DFT results

formula	space group	system	method	remark	result	experiment
D022 vanadium trialuminide	-	(100) surface, 3.7 Å film	DFT (r2SCAN)	-	magnetic moment 0.46 μB/atom	-
cubic Gd1 Ni1 Sb1	F-43m, cubic	Cu substituting for Ni (CuNi), 1 in 8	vdW-DF2	doubtful	total spin magnetic moment of the cell 55.67 Bohr magnetons; highest spin magnetic moment among all atomic sites 6.757 Bohr magnetons	-
2H-vanadium diselenide	-	neutral native Se interstitial (Se_i), 24-atom cell	N12	-	total spin magnetic moment of the cell 0.009 Bohr magnetons; highest spin magnetic moment among all atomic sites 0.001 Bohr magnetons	-
MgSn2As2	-	(11-20) film, about 8 Å thick (on the ordered crystal's own axes), with Zn for the outermost Sn	hybrid DFT (HSE06)	-	electron affinity χ 4.59 eV	-
tetragonal ordered Ge0.2Si0.8	I-4m2, tetragonal	P substituting for Ge (PGe), 1 in 10	DFT-PBEsol	-	calculated widest band gap in the vicinity of the Fermi level 0.396 eV; calculated HOMO-LUMO energy gap ΔE_HL 0.000 eV	Ge0.2Si0.8 (alloy, amorphous): optical gap = 1.62 eV (film, hydrogenated (a-Si1-xGex:H), glow discharge)
tetragonal Ir1 Rh1 W2	I4/mmm, tetragonal	-	DFT-PBEsol	-	average DOS within approximately ±0.4 eV of the Fermi level 0.494 states/eV per atom	-
orthorhombic C1 Ge3 Si4	Pmm2, orthorhombic	Pb substituting for Si (PbSi) (site 8 of 8), 12.5% Pb	DFT (r2SCAN)	-	average DOS within approximately ±0.4 eV of the Fermi level 0.121 states/eV per atom	-
orthorhombic Fr1 H5 Rb4	Immm, orthorhombic	(100) surface, 4.2 Å film	hybrid DFT (HSE06)	-	calculated energy gap 3.01 eV	-
La4Te3S	R-3m	(11-20) surface, 10.9 Å film	DFT (r2SCAN)	-	vacuum work function 2.58 eV	-
trigonal Cd1 Pb1 S3 Sn1	P3m1, trigonal	(11-20) surface, 6.0 Å film	sX-LDA	-	calculated energy gap 0.76 eV	-
ZrTa2Ir9	P4/mmm	neutral Ta vacancy, 24-atom cell	DFT (r2SCAN)	-	average DOS within approximately ±0.4 eV of the Fermi level 0.698 states/eV per atom	-
tetragonal Br2 O1 Rb4	I4/mmm, tetragonal	(100) surface, 13.5 Å film	HSE03	-	calculated energy gap 1.36 eV	-
chalcopyrite copper gallium selenide	-	(110) surface, 7.9 Å film	DFT (r2SCAN)	-	electron affinity χ 3.86 eV	CuGaSe2 (I-42d): electron affinity = 4 eV
orthorhombic As2 Ni1 Rb2	Cmcm, orthorhombic	-	DFT (r2SCAN)	-	cell parameter a 6.882 angstrom; length of lattice vector b 14.25 angstrom; cell length c 5.923 angstrom	-
tetragonal Ca1 P1 Zr1	P4/nmm, tetragonal	-	DFT (r2SCAN)	-	formation energy from the elements -1.07 eV per atom	-
orthorhombic ordered YAs0.75Sb0.25	Cmmm, orthorhombic	Se substituting for As (SeAs) (site 1 of 2), 1 in 12	DFT (LDA)	-	average DOS within approximately ±0.4 eV of the Fermi level 0.148 states/eV per atom	-
monoclinic Ba4 Bi5 Pb1 Sn1	Pm, monoclinic	-	DFT-PBEsol	-	cell volume per atom 36.9 Å3/atom	-
orthorhombic Cu2 Sc1 Si1	Cmcm, orthorhombic	Sb substituting for Si (SbSi), 1 in 8	hybrid DFT (HSE06)	doubtful: it includes the strain energy of another functional's geometry	energy of substitution 0.07 eV	-
monoclinic La2 Pd1 Pt1 Si2	Pc, monoclinic	-	MACE-MPA-0 (machine-learned potential)	-	cell volume per atom 22.6 Å3/atom	-
tetragonal Hg1 Mg1 S4 Zn2	I-42m, tetragonal	In substituting for Hg (InHg), 1 in 4	DFT (r2SCAN)	-	energy of substitution 0.21 eV	-
rutile stannic oxide	-	P substituting for O (PO), 3.12% P	DFT (r2SCAN)	-	total spin magnetic moment of the cell 1 Bohr magnetons; highest spin magnetic moment among all atomic sites 0.532 Bohr magnetons	-
RbSrSb	P4/nmm	(100) surface, 14.0 Å film	DFT-PBEsol	-	electron affinity χ 2.45 eV	-
rhombohedral As1 Sn2 Te1	R-3m, rhombohedral	-	MACE-MPA-0 (machine-learned potential)	-	cell volume per atom 28.0 Å3/atom	-
monoclinic Au1 Cu2 Pd2	C2/m, monoclinic	(001) surface, 8.6 Å film	DFT-PBEsol	-	vacuum work function 4.75 eV	-
monoclinic Ga2 Ge1 Mg3 O8	Cm, monoclinic	neutral Mg antisite on the Ga site (MgGa) (site 2 of 2), 28-atom cell	DFT (LDA)	-	total spin magnetic moment of the cell 0.999 Bohr magnetons; highest spin magnetic moment among all atomic sites 0.404 Bohr magnetons	-
tetragonal Cu1 Mg2 Sc1	I4/mmm, tetragonal	-	PET-OMat-S (machine-learned potential)	-	lowest q = 0 optical phonon frequency ν_opt (minus sign if imaginary) 59.20 cm⁻¹	-
monoclinic Al4 Co3 Ni2 Ru3	P2/m, monoclinic	-	DFT-PBEsol	-	average DOS within approximately ±0.4 eV of the Fermi level 0.981 states/eV per atom; spin polarization near the Fermi level -7.10 %; G_VRH 109.6 GPa; isotropic Young's modulus in the Voigt–Reuss–Hill (VRH) scheme 281.5 GPa; highest spin magnetic moment among all atomic sites 0.778 Bohr magnetons; isotropic Poisson ratio (VRH) 0.284	-
tetragonal Ba2 N2 Ni1	I4/mmm, tetragonal	(001) surface, 18.9 Å film	r²SCAN+rVV10	-	electron affinity χ 1.00 eV	-
tetragonal Fe2 V3	P4/mmm, tetragonal	(110) surface, 8.1 Å film	DFT (r2SCAN)	doubtful	average DOS within approximately ±0.2 eV of the Fermi level 0.885 states/eV per atom; spin polarization near the Fermi level -11.64 %; highest spin magnetic moment among all atomic sites 2.652 Bohr magnetons	-
IrSn4	Ccce	(010) surface, 23.0 Å film	optB86b-vdW	doubtful: it includes the strain energy of another functional's geometry	surface energy 0.80 J/m^2	-
YbNiAl	P-62m	(10-10) surface, 5.7 Å film	DFT-PBEsol	doubtful	average DOS within approximately ±0.2 eV of the Fermi level 2.008 states/eV per atom	-
monoclinic Ag8 Au1 Pt2	C2/m, monoclinic	(001) surface, 6.1 Å film	optB88-vdW	-	vacuum work function 4.86 eV	-